Simulation summary

Task: estimate the HSE06 result for NiMnSe2 (nickel manganese selenide) in R3m.
Answer: calculated band gap 0.00 eV

Q: What does r2SCAN give for Ta2O3 (tantalum oxide) in R-3?
A: The calculated min. direct gap is 0.72 eV.

Task: estimate the r2SCAN result for CeNi5Si3 (cerium nickel silicide) in Cmcm (remark: the magnetic order is undecided).
Answer: magnetic moment per atom 0.00 Bohr magnetons per atom

Q: What does r2SCAN give for ReOCl3 in P2/m?
A: The ρ_calc is 4.58 g cm⁻³, the E_compound − E_competing phases is 124 meV/atom and the atomisation energy per atom is 3.82 eV atom⁻¹.